DFT results

## gaseous Ir(cod)⁺, singlet, cation of: (1,5-cyclooctadiene)iridium
ωB97X-D3(BJ) results
Hirshfeld charge on the Ir atom: 0.47 e
Hirshfeld charge on the 1,5-cyclooctadiene ligand: 0.53 e

## substrate-free Hf0.5Zr0.5O2 film with a thickness of 8 cation layers, cut parallel to the (011) plane of the polar Pca21 crystal, polar axis: c, ordering: alternate Hf and Zr planes, adsorbate loading per face: 1 HCl per 37 Å²
one-shot HSE06 on r2SCAN+rVV10 orbitals and geometries results
remark: not checked against measurements; includes the effect of the field from its faces' net charge; it may have no barrier to the lower form; only metastable
excess energy per surface area (mean of both faces, relative to the crystal and free HCl at 0 K): 0.765 J/m²
energy relative to the bulk monoclinic (P21/c) phase and free HCl at 0 K: 289.8 meV per cation

## TiSi2 (space group No. 63), random vacancies on the Si sublattice, defect-to-lattice-site ratio 6.1:100, corresponding to 9% of the silicon positions
PBEsol results
root-mean-square displacement of the atoms from their lattice sites: 0.08 Å
largest principal strain against the perfect crystal at equal volume (in any cell, uncertain by up to 2 points): 0.6 %

## first transition state in the aqueous cleavage of the Si-O bond of Si(OH)2F-OSi(OH)3 (a cluster model of SiO2) by water (helped by F⁻), 3 further explicit waters, etchant at 1 mol/L, associative path; at this point: Si-O forms
ωB97M-V/SMD//B3LYP-D4 results
Si-O Wiberg bond order (bond to the leaving group): 0.71
intrinsic atomic orbital charge on the central Si: 1.95 e
intrinsic atomic orbital charge on the leaving O: -1.03 e
Si-O Wiberg bond order (forming bond): 0.22